Calculated properties

Within HSE06 ΔSCF on r2SCAN geometries, the iridium interstitial in α-GaN (charge -1, atom: Ir with 3 N at 2.10 to 2.49 Å and 5 Ga at 2.19 to 2.54 Å, part of the defect) (remark: such values missed their lab check, which had only other elements; the frozen core may make Ir's shifts too large) is found to have a core-level Ir 4f binding-energy shift (relative to interstitial Ir at charge +1) of -3.11 eV.